Calculated properties

When RhPt$_2$Au (R$\bar{3}$m) is calculated with r²SCAN, the Rh-projected spin moment magnitude from a calculation with spin-orbit coupling is 0.89 μ_B, the Pt-projected spin moment magnitude from a calculation with spin-orbit coupling is 0.26 μ_B and the total spin magnetization with SOC is 1.37 μB per formula unit.

We ran r²SCAN+rVV10 on Ba$_5$InTe$_6$ (C2/m) and found that its In-projected spin moment magnitude from a calculation with spin-orbit coupling is 0.25 μ_B.

We ran r²SCAN+U on LaNiPuO6 (P-31c) and found that its Ni-projected spin moment magnitude from a calculation with spin-orbit coupling is 1.67 μ_B and its Pu-projected spin moment magnitude from a calculation with spin-orbit coupling is 1.07 μ_B.

We ran r²SCAN+rVV10 on Rb$_2$NaNpS$_4$ (P2/m) and found that its Np-projected spin moment magnitude from a calculation with spin-orbit coupling is 2.19 μ_B and its S-projected spin moment magnitude from a calculation with spin-orbit coupling is 0.10 μ_B.

When HfRhIrAl (F$\bar{4}$3m) is calculated with r²SCAN, the Rh-projected spin moment magnitude from a calculation with spin-orbit coupling is 0.26 μ_B and the total spin magnetization with SOC is 0.41 μB per formula unit.

When Cs$_2$BaNpF$_8$ (I$\bar{4}$m2) is calculated with r²SCAN+U, the Np-projected spin moment magnitude from a calculation with spin-orbit coupling is 2.54 μ_B and the total spin magnetization with SOC is 2.88 μB per formula unit.

When Co$_2$Ni$_2$Pt (C2/m) is calculated with r²SCAN, the Co-projected spin moment magnitude from a calculation with spin-orbit coupling is 2.06 μ_B, the Ni-projected spin moment magnitude from a calculation with spin-orbit coupling is 0.81 μ_B, the Pt-projected spin moment magnitude from a calculation with spin-orbit coupling is 0.37 μ_B and the total spin magnetization with SOC is 5.72 μB per formula unit.

We ran r²SCAN+U on KAgPuBr$_6$ (P$\bar{3}$1c) and found that its Pu-projected spin moment magnitude from a calculation with spin-orbit coupling is 3.85 μ_B and its total spin magnetization with SOC is 3.86 μB per formula unit.

When CaGaNpCl$_6$ (P$\bar{3}$1c) is calculated with r²SCAN+rVV10, the Np-projected spin moment magnitude from a calculation with spin-orbit coupling is 3.55 μ_B and the total spin magnetization with SOC is 3.87 μB per formula unit.

When Fe$_3$Pt$_{13}$ (Amm2) is calculated with r²SCAN, the Fe-projected spin moment magnitude from a calculation with spin-orbit coupling is 3.43 μ_B and the total spin magnetization with SOC is 14.17 μB per formula unit.

We ran r²SCAN+rVV10 on Na$_2$Sr$_3$NpS$_6$ (C2/m) and found that its Np-projected spin moment magnitude from a calculation with spin-orbit coupling is 2.80 μ_B.

When Cs$_3$Pb$_2$NpS$_6$ (C2/m) is calculated with r²SCAN+rVV10, the Np-projected spin moment magnitude from a calculation with spin-orbit coupling is 2.21 μ_B.